Co₈CuZr₃ (R3̄m, rhombohedral) by DFT (r2SCAN) => density 8.34 g/cm³, energy above competing phases 56 meV/atom, cohesive energy 5.06 eV/atom, states at Fermi level 0.91 per eV per atom